Simulation summary

formula  space group  case  method  remark  result
Sn2PI  Pmc21  under biaxial strain of -2.25% in the (100) plane  r2SCAN+rVV10  doubtful: it includes the strain energy of another functional's geometry  total energy per atom referenced to zero strain 3.790 meV per atom
anhydrite (CaSO4)  Cmcm  -0.5% biaxial strain in the (100) plane  PBEsol  -  total energy per atom referenced to zero strain 0.554 meV per atom; direction-averaged in-plane stress σip (positive for tension) -0.908 GPa
Y3AlO6  R3  under biaxial strain of -0.8% in the (0001) plane  PBEsol  -  total energy per atom referenced to zero strain 1.832 meV per atom; direction-averaged in-plane stress σip (positive for tension) -2.769 GPa
MgZnO2  P3m1  +3% uniaxial strain along [0001], other dimensions held  PET-MAD-S 1.6 (machine-learned potential)  -  total energy per atom referenced to zero strain 5.970 meV per atom; uniaxial stress (tension positive) 5.381 GPa
Co2ZrSi2  I4/mmm  -3% biaxial strain in the (110) plane  SevenNet-l3i5 (machine-learned potential)  -  total energy per atom referenced to zero strain 25.03 meV per atom; direction-averaged in-plane stress σip (positive for tension) -10.04 GPa
Pb4SnS2Te3  C2/m  under biaxial strain of -0.5% in the (001) plane  LDA  -  total energy per atom referenced to zero strain 0.484 meV per atom; direction-averaged in-plane stress σip (positive for tension) -0.556 GPa
IrAl5Cu  P-6m2  under biaxial strain of +3% in the (0001) plane  PBE  doubtful  total energy per atom referenced to zero strain 10.66 meV per atom
BaPbSn2O6  Amm2  under biaxial strain of -3% in the (100) plane  r²SCAN  -  total energy per atom referenced to zero strain 27.96 meV per atom; direction-averaged in-plane stress σip (positive for tension) -11.06 GPa
WHfSi2O8  Imm2  under biaxial strain of +1% in the (001) plane  PET-OMat-S (machine-learned potential)  -  total energy per atom referenced to zero strain 2.386 meV per atom; direction-averaged in-plane stress σip (positive for tension) 3.637 GPa
ordered Sn0.5Ge0.25Si0.25  P3m1  under biaxial strain of -0.75% in the (0001) plane  PBE  -  total energy per atom referenced to zero strain 1.269 meV per atom; direction-averaged in-plane stress σip (positive for tension) -0.891 GPa
ordered CdTe0.75Se0.25  P-43m  under biaxial strain of -3% in the (111) plane  PET-OMAD-S (machine-learned potential)  -  total energy per atom referenced to zero strain 13.34 meV per atom; direction-averaged in-plane stress σip (positive for tension) -2.212 GPa
Ba2Mn2Sb2O  P63/mmc  ε_[0001] = -1.5%, uniaxial  PET-OMat-S (machine-learned potential)  -  total energy per atom referenced to zero strain 0.998 meV per atom; uniaxial stress (tension positive) -0.724 GPa
α-quartz SiO2  P3221  -1.6% biaxial strain in the (0001) plane  Vashishta (force field)  -  total energy per atom referenced to zero strain 1.537 meV per atom; direction-averaged in-plane stress σip (positive for tension) -1.233 GPa
Cd2AsCl  P3m1  under biaxial strain of -1% in the (0001) plane  PBE  -  total energy per atom referenced to zero strain 1.475 meV per atom; direction-averaged in-plane stress σip (positive for tension) -0.781 GPa
4H-SiC  P63mc  +3% biaxial strain in the (0001) plane  MACE-MPA-0 (machine-learned potential)  -  total energy per atom referenced to zero strain 32.76 meV per atom; direction-averaged in-plane stress σip (positive for tension) 15.64 GPa
Li2CdZnF6  R3  under biaxial strain of -0.5% in the (11-20) plane  SevenNet-l3i5 (machine-learned potential)  -  total energy per atom referenced to zero strain 0.161 meV per atom; direction-averaged in-plane stress σip (positive for tension) -0.445 GPa